DFT results

Q: What does r2SCAN+rVV10 give for the reaction Si-O + HCl → Si-Cl + H-O of one molecule with one Si-O bond in a-SiOCN containing 11 at.% H (Si$_{40}$O$_{40}$N$_{18}$C$_{10}$H$_{14}$ cell) (at one 1.62 Å bond picked for a low transition state, with the attacked Si bonded to 3 O and 1 N, and the leaving O to 2 Si at an angle of 111° to the bond) (remark: this method missed its lab check on reaction energies; the glass is a bond-switching model; the attacked bond doesn't fully break)?
A: The Gibbs energy of reaction Δ$_{r}$G (25 °C, all partial pressures 1 bar) is 0.71 eV, the Gibbs energy of reaction Δ$_{r}$G (400 °C, all partial pressures 1 bar) is 1.30 eV and the Gibbs energy of reaction Δ$_{r}$G (900 °C, all partial pressures 1 bar) is 2.06 eV.

Q: What does r2SCAN+rVV10 give for the reaction Ga-O + H2O → Ga-OH + H-O of one molecule with one Ga-O bond in a-InGaZnO$_{4}$ (at one 1.84 Å bond picked as typical, with the attacked Ga bonded to 4 O, and the leaving O to 2 Ga and 1 Zn at angles of 115° and 122° to the bond) (remark: this method missed its lab check on reaction energies; a learned potential made the glass; other bonds change too; the search is unsure in glasses with a metal; the attacked bond doesn't fully break)?
A: The Gibbs energy of reaction Δ$_{r}$G (25 °C, all partial pressures 1 bar) is 1.37 eV, the Gibbs energy of reaction Δ$_{r}$G (400 °C, all partial pressures 1 bar) is 2.04 eV and the Gibbs energy of reaction Δ$_{r}$G (900 °C, all partial pressures 1 bar) is 2.89 eV.

Q: What does r2SCAN+rVV10 give for the reaction Si-O + NH3 → Si-NH2 + H-O of one molecule with one Si-O bond in amorphous SiO$_{2}$ (densified) (at one 1.62 Å bond picked as typical, with the attacked Si bonded to 4 O, and the leaving O to 2 Si at an angle of 125° to the bond) (remark: this method missed its lab check on reaction energies; the glass is a bond-switching model; other bonds change too)?
A: The Gibbs energy of reaction Δ$_{r}$G (25 °C, all partial pressures 1 bar) is 1.89 eV, the Gibbs energy of reaction Δ$_{r}$G (400 °C, all partial pressures 1 bar) is 2.55 eV and the Gibbs energy of reaction Δ$_{r}$G (900 °C, all partial pressures 1 bar) is 3.37 eV.

Task: estimate the r2SCAN+rVV10 result for the reaction La-O + H2 → La-H + H-O of one molecule with one La-O bond in amorphous La2O3 (at one 2.86 Å bond picked as typical, with the attacked La bonded to 8 O, and the leaving O to 4 La at angles of 92°, 93° and 159° to the bond) (remark: this method missed its lab check on reaction energies; a learned potential made the glass; other bonds change too; the search is unsure in glasses with a metal; the molecule falls apart with no barrier).
Answer: Gibbs energy of reaction Δ$_{r}$G (25 °C, all partial pressures 1 bar) 0.95 eV, Gibbs energy of reaction Δ$_{r}$G (400 °C, all partial pressures 1 bar) 1.45 eV and Gibbs energy of reaction Δ$_{r}$G (900 °C, all partial pressures 1 bar) 2.11 eV

Q: What does r2SCAN+rVV10 give for the reaction Zr-O + HBr → Zr-Br + H-O of one molecule with one Zr-O bond in a-Zr$_{2}$Al$_{2}$O$_{7}$ (at one 2.11 Å bond picked as typical, with the attacked Zr bonded to 7 O, and the leaving O to 1 Al and 2 Zr at angles of 107° and 115° to the bond) (remark: this method missed its lab check on reaction energies; a learned potential made the glass; other bonds change too; the search is unsure in glasses with a metal; the molecule falls apart with no barrier; the attacked bond doesn't fully break)?
A: The Gibbs energy of reaction Δ$_{r}$G (25 °C, all partial pressures 1 bar) is 3.48 eV, the Gibbs energy of reaction Δ$_{r}$G (400 °C, all partial pressures 1 bar) is 4.13 eV and the Gibbs energy of reaction Δ$_{r}$G (900 °C, all partial pressures 1 bar) is 4.98 eV.

Task: estimate the r2SCAN+rVV10 result for the reaction C=C + HBr → C(Br)-CH of one molecule with one C=C bond in a-C:H with 36 at.% H (modeled as C$_{96}$H$_{54}$) (at one 1.37 Å bond picked for a low product, with the attacked C bonded to 1 H and 2 C, and the double bond's other C to 3 C at angles of 108° and 127° to the bond) (remark: this method missed its lab check on reaction energies; the glass is a bond-switching model).
Answer: Gibbs energy of reaction Δ$_{r}$G (25 °C, all partial pressures 1 bar) -1.15 eV, Gibbs energy of reaction Δ$_{r}$G (400 °C, all partial pressures 1 bar) -0.53 eV and Gibbs energy of reaction Δ$_{r}$G (900 °C, all partial pressures 1 bar) 0.27 eV

Q: What does r2SCAN+rVV10 give for the reaction Nb-O + HCl → Nb-Cl + H-O of one molecule with one Nb-O bond in amorphous Nb2O5 (at one 1.79 Å bond picked for a low transition state, with the attacked Nb bonded to 6 O, and the leaving O to 2 Nb at an angle of 144° to the bond) (remark: this method missed its lab check on reaction energies; a learned potential made the glass; other bonds change too; the search is unsure in glasses with a metal; the molecule falls apart with no barrier; the attacked bond doesn't fully break)?
A: The Gibbs energy of reaction Δ$_{r}$G (25 °C, all partial pressures 1 bar) is -0.18 eV, the Gibbs energy of reaction Δ$_{r}$G (400 °C, all partial pressures 1 bar) is 0.40 eV and the Gibbs energy of reaction Δ$_{r}$G (900 °C, all partial pressures 1 bar) is 1.15 eV.

Q: What does r2SCAN+rVV10 give for the reaction Ta-N + HBr → Ta-Br + H-N of one molecule with one Ta-N bond in amorphous Ta3N5 (at one 2.06 Å bond picked for a low transition state, with the attacked Ta bonded to 6 N, and the leaving N to 3 Ta at angles of 103° and 119° to the bond) (remark: this method missed its lab check on reaction energies; a learned potential made the glass; other bonds change too; the search is unsure in glasses with a metal; the molecule falls apart with no barrier; the attacked bond doesn't fully break)?
A: The Gibbs energy of reaction Δ$_{r}$G (25 °C, all partial pressures 1 bar) is 0.53 eV, the Gibbs energy of reaction Δ$_{r}$G (400 °C, all partial pressures 1 bar) is 1.15 eV and the Gibbs energy of reaction Δ$_{r}$G (900 °C, all partial pressures 1 bar) is 1.96 eV.

Task: estimate the r2SCAN+rVV10 result for the reaction Si-C + H2S → Si-SH + H-C of one molecule with one Si-C bond in amorphous hydrogenated silicon carbide (a-SiC:H) containing 42 at.% hydrogen (Si$_{40}$C$_{44}$H$_{60}$ model) (at one 1.9 Å bond picked as typical, with the attacked Si bonded to 4 C, and the leaving C to 2 H and 2 Si at angles of 106°, 108° and 109° to the bond) (remark: this method missed its lab check on reaction energies; the glass is a bond-switching model).
Answer: Gibbs energy of reaction Δ$_{r}$G (25 °C, all partial pressures 1 bar) 2.99 eV, Gibbs energy of reaction Δ$_{r}$G (400 °C, all partial pressures 1 bar) 3.66 eV and Gibbs energy of reaction Δ$_{r}$G (900 °C, all partial pressures 1 bar) 4.52 eV

Q: What does r2SCAN+rVV10 give for the reaction Ge-Ge + H2 → Ge-H + H-Ge of one molecule with one Ge-Ge bond in a-GeSe (at one 2.5 Å bond picked for a low product, with the attacked Ge bonded to 3 Se and 1 Ge, and the leaving Ge to 4 Ge at angles of 82°, 107° and 112° to the bond) (remark: this method missed its lab check on reaction energies; a learned potential made the glass)?
A: The Gibbs energy of reaction Δ$_{r}$G (25 °C, all partial pressures 1 bar) is 0.65 eV, the Gibbs energy of reaction Δ$_{r}$G (400 °C, all partial pressures 1 bar) is 1.13 eV and the Gibbs energy of reaction Δ$_{r}$G (900 °C, all partial pressures 1 bar) is 1.75 eV.

Q: What does r2SCAN+rVV10 give for the reaction Si-F + H2S → Si-SH + HF of one molecule with one Si-F bond in Si$_{36}$F$_{8}$O$_{68}$ model of FSG (SiOF) containing 7 atom % F (at one 1.58 Å bond picked as typical, with the attacked Si bonded to F at 1.58, O at 1.60, O at 1.62 and O at 1.62 Å, and the leaving F to 1 Si) (remark: this method missed its lab check on reaction energies; the glass is a bond-switching model)?
A: The Δ$_{r}$G at 25 °C and gas partial pressures of 1 bar each, with the by-product released as a gas is 1.17 eV, the Δ$_{r}$G at 400 °C and gas partial pressures of 1 bar each, with the by-product released as a gas is 1.21 eV and the Δ$_{r}$G at 900 °C and gas partial pressures of 1 bar each, with the by-product released as a gas is 1.25 eV.

Task: estimate the r2SCAN+rVV10 result for the reaction Si-Si + CH3OH → Si-OCH3 + H-Si of one molecule with one Si-Si bond in hydrogenated amorphous silicon (a-Si:H) containing 10% hydrogen (H$_{12}$Si$_{108}$ supercell) (at one 2.36 Å bond picked as typical, with the attacked Si bonded to 4 Si, and the leaving Si to 4 Si at angles of 88°, 102° and 111° to the bond) (remark: this method missed its lab check on reaction energies; a learned potential made the glass; some cells of the glass have a lower form).
Answer: Gibbs energy of reaction Δ$_{r}$G (25 °C, all partial pressures 1 bar) 1.74 eV, Gibbs energy of reaction Δ$_{r}$G (400 °C, all partial pressures 1 bar) 2.49 eV and Gibbs energy of reaction Δ$_{r}$G (900 °C, all partial pressures 1 bar) 3.44 eV

Q: What does r2SCAN+rVV10 give for the reaction Y-O + NH3 → Y-NH2 + H-O of one molecule with one Y-O bond in a-Y$_{2}$Si$_{2}$O$_{7}$ (at one 2.3 Å bond picked as typical, with the attacked Y bonded to 7 O, and the leaving O to 1 Si and 3 Y at angles of 98°, 105° and 129° to the bond) (remark: this method missed its lab check on reaction energies; a learned potential made the glass; other bonds change too; the search is unsure in glasses with a metal; the attacked bond doesn't fully break)?
A: The Gibbs energy of reaction Δ$_{r}$G (25 °C, all partial pressures 1 bar) is 2.42 eV, the Gibbs energy of reaction Δ$_{r}$G (400 °C, all partial pressures 1 bar) is 3.08 eV and the Gibbs energy of reaction Δ$_{r}$G (900 °C, all partial pressures 1 bar) is 3.90 eV.

Task: estimate the r2SCAN+rVV10 result for the reaction Ti-O + H2 → Ti-H + H-O of one molecule with one Ti-O bond in a-SrTiO$_{3}$ (at one 1.99 Å bond picked as typical, with the attacked Ti bonded to 5 O, and the leaving O to 2 Ti and 2 Sr at angles of 86°, 97° and 101° to the bond) (remark: this method missed its lab check on reaction energies; a learned potential made the glass; other bonds change too; the search is unsure in glasses with a metal; reducing the cations instead may be far more favourable).
Answer: Gibbs energy of reaction Δ$_{r}$G (25 °C, all partial pressures 1 bar) 1.73 eV, Gibbs energy of reaction Δ$_{r}$G (400 °C, all partial pressures 1 bar) 2.22 eV and Gibbs energy of reaction Δ$_{r}$G (900 °C, all partial pressures 1 bar) 2.88 eV

Q: What does r2SCAN+rVV10 give for the reaction Si-O + CH3OH → Si-OCH3 + H-O of one molecule with one Si-O bond in methyl-terminated OSG (SiCOH) with Me/Si = 1.0 (Si$_{22}$C$_{22}$O$_{33}$H$_{66}$ cell) (at one 1.64 Å bond picked for a low transition state, with the attacked Si bonded to 3 O and 1 C, and the leaving O to 2 Si at an angle of 127° to the bond) (remark: this method missed its lab check on reaction energies; the glass is a bond-switching model)?
A: The Gibbs energy of reaction Δ$_{r}$G (25 °C, all partial pressures 1 bar) is 0.32 eV, the Gibbs energy of reaction Δ$_{r}$G (400 °C, all partial pressures 1 bar) is 0.95 eV and the Gibbs energy of reaction Δ$_{r}$G (900 °C, all partial pressures 1 bar) is 1.74 eV.

Task: estimate the r2SCAN+rVV10 result for the reaction Si-Si + NH3 → Si-NH2 + H-Si of one molecule with one Si-Si bond in non-crystalline SiOₓ of composition x = 1.75 (Si$_{40}$O$_{70}$ cell) (at one 2.37 Å bond picked for a low transition state, with the attacked Si bonded to 2 O and 2 Si, and the leaving Si to 3 O and 1 Si at angles of 103°, 112° and 117° to the bond) (remark: this method missed its lab check on reaction energies; the glass is a bond-switching model; other bonds change too).
Answer: Gibbs energy of reaction Δ$_{r}$G (25 °C, all partial pressures 1 bar) 0.29 eV, Gibbs energy of reaction Δ$_{r}$G (400 °C, all partial pressures 1 bar) 0.96 eV and Gibbs energy of reaction Δ$_{r}$G (900 °C, all partial pressures 1 bar) 1.81 eV